Ir(111)-supported Pd3Au with an applied strain of +1.5% at 120 °C
functional: VASP (RPBE)
mean d-band energy: -1.94 eV
E_exch with layer 2 (minimum): 1.00 eV
CO–metal stretching vibration frequency in the atop geometry: 418 1/cm
C–O stretching mode of atop-bound CO: 2065 1/cm